CrBe$_2$ (space group #194), ISPIN = 1 by DFT (r2SCAN) -> shear modulus 176 GPa, Young's modulus 406 GPa
molybdenum borocarbide (space group #63) by DFT (r2SCAN) -> shear modulus 195.7 GPa, Young's modulus 491 GPa; vs observed: Young's modulus 460 GPa (orthorhombic)
CdZr$_2$N$_2$Cl$_4$ (space group #186) by r2SCAN+rVV10 -> shear modulus 20 GPa, Young's modulus 50 GPa
TlAl2PS6 (space group I4/mcm) by r2SCAN+rVV10 -> shear modulus 7 GPa, Young's modulus 19 GPa
Y$_4$Ir$_7$Ga$_6$ (space group #229), ISPIN = 1 by DFT (r2SCAN) -> shear modulus 77 GPa, Young's modulus 198 GPa
MgPtAu$_4$ (space group #38) by DFT (r2SCAN) -> shear modulus 34 GPa, Young's modulus 96 GPa
ZrReOs (space group #63) by DFT (r2SCAN) -> shear modulus 80 GPa, Young's modulus 219 GPa
vanthoffite Na$_6$Mg(SO$_4$)$_4$ by r2SCAN+rVV10 -> shear modulus 27 GPa, Young's modulus 67 GPa